When a zinc-on-aluminum substitution (site 3 of 3) in InAl$_5$Sb$_6$ in P2, #3 (sublattice concentration 1/10) is calculated with MACE-MPA-0 (machine-learned potential), the substitutional energy is 0.16 eV.
We ran r²SCAN on the neutral phosphorus vacancy in Nb$_2$CP MAX phase (32-atom supercell) and found that its electronic DOS in a window of about ±0.4 eV centered on the Fermi energy is 0.365 states/eV per atom.
We ran LDA on a Pd$_2$GeSi(100) slab in Pmn2$_1$, #31 (film thickness 5.2 Å) and found that its WF is 4.82 eV.
When KLi in Pm$\bar{3}$m, #221 is calculated with PBEsol, the volume is 44.2 Å³ per atom.
We ran PBE on a FeSi-type RuSi(001) slab in P2$_1$3, #198 (film thickness 7.0 Å) (remark: doubtful: it includes the strain energy of another functional's geometry) and found that its γ$_{surf}$ is 2.23 J m⁻².
When a wurtzite CdSe(11$\bar{2}$0) slab in P6$_3$mc, #186 (film thickness 8.6 Å) is calculated with PBEsol, the electron affinity (EA) is 4.28 eV. In the lab, CdSe (wurtzite, P63mc) shows an electron affinity of 4.95 eV (300 K).
We ran PBE on MgO in Fm-3m (remark: doubtful: it includes the strain energy of another functional's geometry) and found that its formation energy is -2.66 eV per atom. Experiment gives it a formation enthalpy of -601.7 kJ/mol (298 K, coarse-crystalline).
We ran HSE06@PBE on Mg$_2$Zn$_2$SeTe$_3$ in Pmm2, #25 and found that its computed energy gap is 2.01 eV.